compound & case & method & shortest Sc-N bond length to the leaving ligand in the reactant [Å] & longest Sc-N contact to the leaving ligand before dissociation, in the reactant [Å] & cumulative Wiberg-Mayer bond order of the leaving ligand to the remaining fragment & Bader charge of the leaving ligand in the reactant [e] & vertical electronic dissociation energy (unrelaxed fragments) [kJ/mol] \\
\hline
gas-phase reaction Sc(iPr-amd)3 → Sc(iPr-amd)2 + iPr-amd & iPr-amd: N,N'-diisopropylacetamidinato & PBE0-D3(BJ) & 2.209 & 2.216 & 0.82 & -0.71 & 533 \\